wurtzite GaN (P63mc), Be on Ga's site next to a vacancy of Ga, charge -2, spin 1, about C1 symmetry, nucleus: Ga with 4 N at 1.92 to 1.99 Å, 3.74 Å from the atom with the most spin by DD-PBE0 on HSE06 geometries → ⁶⁹Ga quadrupole coupling constant 20.6 MHz, ∫(ρ↑ − ρ↓) dV over the atom's Voronoi cell -0.005 electrons